Computed values

According to r²SCAN, Ni5Zn6 (Immm) has a number of electrons in occupied 3d states per Ni atom of 9.1, a centroid of the occupied Ni 3d PDOS (EF = 0) of -1.82 eV, a number of electrons in occupied 3d states per Zn atom of 10 and a centroid of the occupied Zn 3d PDOS (EF = 0) of -7.38 eV.

According to r2SCAN+U, CuPtCrO₆ (C2/c) has a number of electrons in occupied 3d states per Cu atom of 9.1, a centroid of the occupied Cu 3d PDOS (EF = 0) of -4.04 eV, a number of electrons in occupied 5d states per Pt atom of 7.3, a centroid of the occupied Pt 5d PDOS (EF = 0) of -4.78 eV, a number of electrons in occupied 3d states per Cr atom of 3.9 and a centroid of the occupied Cr 3d PDOS (EF = 0) of -3.51 eV.

According to r2SCAN+rVV10, Sr₅Ca₃Te₈ (R-3m) has a number of electrons in occupied 5s states per Te atom of 1.8, a tellurium 5s band centre (filled states only, valence band top at zero) of -9.86 eV, a number of electrons in occupied 5p states per Te atom of 5.4 and a tellurium 5p band centre (filled states only, valence band top at zero) of -1.43 eV.

According to r2SCAN+U, MnSnSbO6 (C2/c) has a number of electrons in occupied 5s states per Sb atom of 0.7, an antimony 5s band centre (filled states only, valence band top at zero) of -8.44 eV, a number of electrons in occupied 5p states per Sb atom of 1.0, an antimony 5p band centre (filled states only, valence band top at zero) of -4.97 eV, a number of electrons in occupied 2p states per O atom of 5.0 and an oxygen 2p band centre (filled states only, valence band top at zero) of -2.94 eV.

According to r²SCAN, YRhPdZn (F-43m) has a number of electrons in occupied 3d states per Zn atom of 10 and a centroid of the occupied Zn 3d PDOS (EF = 0) of -7.32 eV.

According to r²SCAN, Ce2PdIn8 (P4/mmm) has a number of electrons in occupied 5d states per Ce atom of 2.6, a centroid of the occupied Ce 5d PDOS (EF = 0) of -2.31 eV, a number of electrons in occupied 4f states per Ce atom of 1.1, a centroid of the occupied Ce 4f PDOS (EF = 0) of -0.44 eV, a number of electrons in occupied 4d states per Pd atom of 9.3 and a centroid of the occupied Pd 4d PDOS (EF = 0) of -3.63 eV.

According to r²SCAN, BaNiGa3 (I4mm) has a number of electrons in occupied 5p states per Ba atom of 5.9, a centroid of the occupied Ba 5p PDOS (EF = 0) of -13.07 eV, a number of electrons in occupied 3d states per Ni atom of 8.9, a centroid of the occupied Ni 3d PDOS (EF = 0) of -1.53 eV, a number of electrons in occupied 4s states per Ga atom of 1.3 and a centroid of the occupied Ga 4s PDOS (EF = 0) of -5.85 eV.

At the r²SCAN level, TiNbZn₂ (P4/mmm) shows a number of electrons in occupied 3d states per Ti atom of 3.0, a centroid of the occupied Ti 3d PDOS (EF = 0) of -1.45 eV, a number of electrons in occupied 4d states per Nb atom of 5.0, a centroid of the occupied Nb 4d PDOS (EF = 0) of -1.68 eV, a number of electrons in occupied 3d states per Zn atom of 9.9 and a centroid of the occupied Zn 3d PDOS (EF = 0) of -7.20 eV.

At the r²SCAN level, Ba₂Ir₂ZnSn₃ (Cm) shows a number of electrons in occupied 5s states per Sn atom of 1.5, a centroid of the occupied Sn 5s PDOS (EF = 0) of -7.55 eV, a number of electrons in occupied 5p states per Sn atom of 3.1 and a centroid of the occupied Sn 5p PDOS (EF = 0) of -2.96 eV.

According to r²SCAN, V₃SiB₄ (Pmmm) has a number of electrons in occupied 3d states per V atom of 4.0, a centroid of the occupied V 3d PDOS (EF = 0) of -2.65 eV, a number of electrons in occupied 3p states per Si atom of 2.7, a centroid of the occupied Si 3p PDOS (EF = 0) of -5.06 eV, a number of electrons in occupied 2p states per B atom of 2.6 and a centroid of the occupied B 2p PDOS (EF = 0) of -5.74 eV.

At the r²SCAN level, CeCoSb2 (P4/nmm) shows a number of electrons in occupied 5d states per Ce atom of 2.4, a centroid of the occupied Ce 5d PDOS (EF = 0) of -2.67 eV, a number of electrons in occupied 4f states per Ce atom of 1.2, a centroid of the occupied Ce 4f PDOS (EF = 0) of -0.44 eV, a number of electrons in occupied 3d states per Co atom of 7.9 and a centroid of the occupied Co 3d PDOS (EF = 0) of -1.88 eV.

According to r2SCAN+rVV10, C₁₇H₁₉NO₂ (Cc) has a number of electrons in occupied 2p states per N atom of 3.5 and a nitrogen 2p band centre (filled states only, valence band top at zero) of -4.35 eV.

According to r2SCAN+rVV10, Rb4OICl (Cmcm) has a number of electrons in occupied 4p states per Rb atom of 6.0, a rubidium 4p band centre (filled states only, valence band top at zero) of -11.90 eV, a number of electrons in occupied 2p states per O atom of 5.4, an oxygen 2p band centre (filled states only, valence band top at zero) of -0.60 eV, a number of electrons in occupied 5p states per I atom of 5.7 and an iodine 5p band centre (filled states only, valence band top at zero) of -3.90 eV.

At the r²SCAN level, Ba2CuZn4Ga3 (P-4m2) shows a number of electrons in occupied 5p states per Ba atom of 6.0, a centroid of the occupied Ba 5p PDOS (EF = 0) of -13.37 eV, a number of electrons in occupied 3d states per Cu atom of 9.8, a centroid of the occupied Cu 3d PDOS (EF = 0) of -2.84 eV, a number of electrons in occupied 3d states per Zn atom of 10 and a centroid of the occupied Zn 3d PDOS (EF = 0) of -7.30 eV.

According to r²SCAN, Ba₃Pd₂Ga₂ (Immm) has a number of electrons in occupied 4p states per Ga atom of 2.6 and a centroid of the occupied Ga 4p PDOS (EF = 0) of -1.85 eV.

At the r²SCAN level, Ta₄W₅ (P-3m1) shows a number of electrons in occupied 5d states per Ta atom of 4.0, a centroid of the occupied Ta 5d PDOS (EF = 0) of -2.18 eV, a number of electrons in occupied 5d states per W atom of 5.0 and a centroid of the occupied W 5d PDOS (EF = 0) of -2.17 eV.